Calculated properties

harmonic transition-state theory on r²SCAN+rVV10//rev-vdW-DF2 gives scission of surface-bound Mo(CO)6 into surface-bound Mo(CO)5 and CO on Mo(321) predosed with H to 10.8 atoms/nm² (slab cell with a surface area of 1.67 nm²) (remark: the same calculation in rev-vdW-DF2 missed its lab check on clean surfaces' barriers; it may split as it lands; the saddle has no imaginary mode on a rigid slab; may be too fast, as any rise to the separated fragments isn't counted) a log₁₀ of the forward rate constant kf (s⁻¹) at 200 °C of 12.0, a log₁₀ of the forward rate constant kf (s⁻¹) at 300 °C of 12.0 and a log₁₀ of the forward rate constant kf (s⁻¹) at 400 °C of 12.1.
PBEsol ΔSCF on r²SCAN+rVV10 geometries predicts that a W atom (in C5O5W; bonded to 5 C, and to 4 Cu of the surface) of reacted W(CO)6 (split into C5O5W (on Cu) and CO (on Cu)) on uncovered (100) face of copper (surface concentration Γ = 0.99 nm⁻²) (remark: its lab check passed, but had no case like this; its calibration, in a metal, may not carry over; other products may be lower; less sure for a transition metal in a compound) has a W 4f7/2 BE (vs. EF, one-point calibration to experiment) of 31.28 eV.
DD-PBE0 predicts that interstitial H in amorphous In-Hf-Zn oxide (In:Hf:Zn = 3:1:2) (remark: a learned potential made the glass; the activation energy is too high, to judge by measurements on In-Ga-Zn oxides) has a standard deviation over samples of the barrier to long-range migration out of the deepest site, charge state +1 of 0.20 eV.
r2SCAN gives the (11-20) facet of Zr (P63/mmc) (slab thickness 16.2 Å, relaxed 1×1 surface cell, interlayer spacing at the cut 1.62 Å) (remark: r2SCAN probably overstates the clean faces' magnetism) an E_vac − EF of 3.04 eV. Experiment gives Zr (α, P63/mmc) a work function of 4.05 eV.
rev-vdW-DF2 predicts that the band of the bend of OH bonded to Ga (the higher in wavenumber of 2 such; 2 modes per cell) at the reacting site after the step O-H* + MoO2Cl2 → O-MoO2Cl* + HCl on GaAs(110) slab with a single H adsorbed on every top-layer As and a single OH on every top-layer Ga (1.4 nm² per periodic cell) (remark: the product may have lower forms) has an intensity-weighted average harmonic wavenumber of 930 cm^-1.
rev-vdW-DF2//r²SCAN+rVV10 gives the reaction H2S(g) → S(surface) + H2(g) on initially bare Ru(10-10), after adsorbing 6.5 S per nm² (0.92 nm² cell) (remark: r2SCAN+rVV10 missed its lab check; r2SCAN+rVV10's magnetism here may be an artefact) a mean energy of reaction for building up this coverage from zero of -2.63 eV.
r2SCAN gives an O atom (bonded to 1 In and 2 Ga; 2.79 Å from the defect) at two interstitial H from a split H2 (charge 0; as one H on metal and a hydroxyl; the metals nearest to either H are In at 1.9 Å, Zn at 2.4 Å, Zn at 2.4 Å, Zn at 2.5 Å and Zn at 2.5 Å) in amorphous In-Ga-Zn-O (In:Ga:Zn = 2:1:2) (remark: not checked against measurements; a learned potential made the glass; with the core hole its sign may differ) an initial-state oxygen 1s core-electron binding energy minus its mean value in the film without defects of 0.03 eV and an O 1s binding energy shift without final-state effects, relative to the same atom in the absence of the defect of -0.26 eV.
a mean-field microkinetic model on rev-vdW-DF2 (worse than guessing on published processes) gives thermal atomic layer deposition of Pt on Pt(111) using Pt(CH3)2(cod) followed by NH3 and then H2 (doses: 10 Pa for 2 s then 100 Pa for 10 s then 100 Pa for 10 s, with 5 s purges, cod: 1,5-cyclooctadiene) (remark: this model missed its lab check; the precursor already loosens a ligand as it lands; the model has no sink for the precursor's carbon, so any that stays limits growth; no sign that the precursor is stable; rests on which adsorbates are assumed to crowd each other; the precursor may go on decomposing, so the real window may end far lower; the film may be impure) a maximum deposition temperature within the ALD window, scanned from 50 to 400 °C of 400 °C.
ωB97M-V//ωB97X-D3(BJ) predicts that the gas-phase reaction SiHCl3 + CH3SH → SiHCl2SCH3 + HCl has an Eckart tunneling correction factor for the highest transition state at 100 °C of 1.2, an Eckart tunneling correction factor for the highest transition state at 200 °C of 1.1, an Eckart tunneling correction factor for the highest transition state at 300 °C of 1.1 and an Eckart tunneling correction factor for the highest transition state at 400 °C of 1.1.
harmonic transition-state theory on RPBE//rev-vdW-DF2 gives SiHCl3* → SiHCl2* + Cl* on I-precovered, Si-terminated tetragonal MoSi2(112) (5.6 I/nm²) (slab cell with a surface area of 1.24 nm²) (remark: the surface itself rearranges; the layer rearranges into a higher form than its reference, and a lower one may exist; the barrier may be too high, as the path starts above the reactants' lowest state; the search may have missed a lower arrangement of the layer) a log10 kb (s⁻¹ per site, unit coverages) at 300 °C of 6.3.
optB88-vdW//rev-vdW-DF2 gives CoCl2* on Al/Co-terminated CoAl(110) precovered with 6.6 H*/nm² (slab cell with a surface area of 0.91 nm²) (remark: the same calculation in rev-vdW-DF2 missed its lab check on clean surfaces) a chemisorption or physisorption energy (negative if bound) of -2.69 eV.
r²SCAN+rVV10 gives the removal of one surface atom as GeCl2(g) on OH/H-terminated Ge(100)-(2×1), one OH and one H per dimer with the OH all on one side of the row, with 1.6 OH per nm² replaced by Cl (1.28 nm² slab cell) (remark: not checked against measurements; an upper bound) a ΔE_removal at the most favorable site found, with any ligands drawn from the surface of 3.94 eV.